First-principles data

* orthorhombic AgPdPtO4 [Imma]: r2SCAN shifted to the HSE06 gap theoretical E_onset − E_g 0.34 eV, direct-transition absorption onset at α = 10 × 10⁴ cm⁻¹ 2.10 eV, ideal PCE at 0.5 μm absorber thickness (direct transitions only) 19.1 %
* trigonal CaZn2N2 [P-3m1]: r2SCAN shifted to the HSE06 gap theoretical E_onset − E_g 0.03 eV, direct-transition absorption onset at α = 10 × 10⁴ cm⁻¹ 3.17 eV, direct absorption coefficient at 589 nm 3.0 per μm, ideal PCE at 0.5 μm absorber thickness (direct transitions only) 23.5 %
* tetragonal Ag2GaAlS4 [I-4]: r2SCAN shifted to the HSE06 gap theoretical E_onset − E_g 0.16 eV, direct-transition absorption onset at α = 10 × 10⁴ cm⁻¹ 3.94 eV, direct absorption coefficient at 589 nm 0.00 per μm, ideal PCE at 0.5 μm absorber thickness (direct transitions only) 6.4 %
* monoclinic strontium hafnium sulfide [P2_1/m]: r2SCAN shifted to the HSE06 gap theoretical E_onset − E_g 0.51 eV, direct-transition absorption onset at α = 10 × 10⁴ cm⁻¹ 3.28 eV, direct absorption coefficient at 589 nm 0.032 per μm, ideal PCE at 0.5 μm absorber thickness (direct transitions only) 12.3 %